Calculated properties

Calculations on the (110) surface of beta-yttrium disilicate (slab thickness = 16.1 Å) with DFT-LDA yield an EA of 2.52 eV.